According to scalar-relativistic MP2, an isolated pair of neutral C and Pb atoms (lowest electronic state found, classical scattering by the repulsive part of the potential, by centre-of-mass energy) (remark: not checked against measurements) has a momentum-transfer cross section (at 100 eV) of 2.98 Å², a momentum-transfer cross section (at 300 eV) of 1.76 Å², a momentum-transfer cross section (at 1000 eV) of 0.884 Å² and a momentum-transfer cross section (at 3000 eV) of 0.409 Å². At the scalar-relativistic Hartree-Fock level, an isolated system of one neutral zinc atom and one neutral thallium atom (lowest electronic state found, classical scattering by the repulsive part of the potential, by centre-of-mass energy) (remark: not checked against measurements) shows a momentum-transfer cross section (at 100 eV) of 4.82 Å², a momentum-transfer cross section (at 300 eV) of 3.12 Å², a momentum-transfer cross section (at 1000 eV) of 1.74 Å² and a momentum-transfer cross section (at 3000 eV) of 0.966 Å². At the scalar-relativistic CCSD(T) level, an isolated pair of neutral Ge and Ru atoms (lowest electronic state found, classical scattering by the repulsive part of the potential, by centre-of-mass energy) (remark: not checked against measurements) shows a momentum-transfer cross section (at 100 eV) of 4.31 Å². At the scalar-relativistic LDA level, an isolated system of one neutral technetium atom and one neutral tellurium atom (lowest electronic state found, classical scattering by the repulsive part of the potential, by centre-of-mass energy) (remark: not checked against measurements) shows a momentum-transfer cross section (at 100 eV) of 5.37 Å², a momentum-transfer cross section (at 300 eV) of 3.46 Å², a momentum-transfer cross section (at 1000 eV) of 1.91 Å² and a momentum-transfer cross section (at 3000 eV) of 1.04 Å².